Ta3Mo2WN6 (P3, No. 143) / DFT (PBEsol) / heat of formation -0.9 eV/atom
wurtzite MgSe (P63mc), (11-20) surface, 10.6 Å film / PBE+D3(BJ) / valence band maximum below the vacuum level 6.2 eV